{"formula": "wurtzite AlN", "sg": "P6_3mc", "case": "substitutional Mn on the Al site, q = -1, S = 5/2, n_def = 1×10²⁰ cm⁻³, without phonon–carrier scattering, orientational average", "xc": "HSE06 (partly with r2SCAN force constants) + T-matrix and Boltzmann transport", "remark": "the same calculation in r2SCAN missed its lab check on dopants that give free carriers; the defect's scattering is probably a little low; leaves out scattering by the defect's spin or reorientation", "lattice thermal conductivity at 300 K (with only the defect's force-constant change) [W/(m K)]": 225}